Computed values

* KS8 (I4/mmm): MACE-MPA-0 (machine-learned potential) cell volume per atom 32.5 A^3/atom
* ordered Hf1.5Zr0.5Sn (P-4m2): PET-OMat-S (machine-learned potential) cell volume per atom 22.7 A^3/atom